gaseous GeF(dmamp), name: (1-dimethylamino-2-methyl-2-propoxo)fluorogermanium / binary-encounter-Bethe (BEB) theory on G0W0 levels//ωB97X-D3(BJ) (remark: this method missed its lab check) / maximum total ionisation cross section by electron impact: 25.3 Å²
W (space group Im-3m, no. 229), substitutional V on the W site at the 1/2⟨111⟩ edge dislocation, 1/2⟨111⟩(110) slip system, dislocation line along ⟨112⟩, one defect every 7.7 Å along the dislocation / PBEsol (remark: the same calculation in r2SCAN missed its lab check) / binding energy to the dislocation (positive = attractive): 0.42 eV
a-GaZnO (Ga:Zn = 2:1), O atom (bonded to 3 Ga; 3.64 Å from the defect) at an O vacancy (charge +2; the missing O was bonded to 2 Ga and 2 Zn; nearest metals Ga at 2.1 Å, Ga at 2.3 Å, Zn at 2.4 Å, Zn at 2.7 Å and Ga at 3.6 Å) / LAK on r2SCAN geometries (remark: such values missed their lab check; a learned potential made the glass) / electric quadrupole coupling constant C_Q of the O-17 nucleus: 6.28 MHz
pristine TiN(100), surface Ti atom (bonded to 5 N, and to F of the adsorbate; level with the adsorbate-free surface's top heavy atom; one of 4 alike) beside the adsorbed product of the step WF6 → WF5* + F*, adsorbate coverage of 0.86 per nm² / r2SCAN ΔSCF on r2SCAN+rVV10 geometries (remark: its lab check passed, but had no case like this; the program warned about the relaxation's electronic state; the product may have lower forms) / ΔE_B(Ti 2p3/2) relative to the substrate line: 0.20 eV / Ti 2p3/2 initial-state shift vs. the substrate line: 0.36 eV / final-state term of ΔE_B(Ti 2p3/2) relative to the substrate peak: -0.16 eV
Ge dangling bond (backed by three O) with added OH near the interface of nitrided GeO2 on Ge(001), depth in a-GeO₂ = 5.1 Å, relative to interface 1 / r2SCAN (remark: one site in one model; the site was built around H, so may be tight; a lower structure may be missing; not checked against measurements) / OH binding energy (positive = bound) vs. the free radical, charge state 0 before and after: 4.51 eV / passivation energy relative to a free OH radical (positive for binding), E_F at the conduction-band edge of Ge: 4.40 eV
ZB InP, H interstitial paired with a B substitutional on In (Hᵢ–B_In), charge +1, C3v symmetry, local vibrational mode: the 4th highest of 10 / r2SCAN / ¹¹B→¹⁰B isotope shift of the harmonic frequency for the defect's B atom: 15.7 1/cm
W diffusion along the Σ9 (221)[1-10] symmetric tilt grain boundary in bcc Mo / PBEsol (remark: the same calculation in r2SCAN missed its lab check) / relative energy of substitutional W, referenced to the most stable W state there: 0.00 eV / substitutional tungsten–molybdenum vacancy pair energy relative to the most stable tungsten state there: 0.64 eV / energy of the W interstitial/interstitialcy relative to the lowest-energy W configuration there: 0.72 eV
a Ge dangling bond (backed by two Ge and one Si) near the interface of SiO2 on relaxed Si0.25Ge0.75(001), 0.5 Å into the Si0.25Ge0.75 from interface 2, total charge 0, reaction: Ge-H + H2O → Ge-OH + H2 / r2SCAN + transition-state theory with a kT/h prefactor (remark: one path at one site in one model; the products have a lower arrangement; not checked against measurements) / log10(k_reverse [s⁻¹]) at 125 °C, incl. ZPE: 0.8 / log10(k_reverse [s⁻¹]) at 400 °C, incl. ZPE: 6.0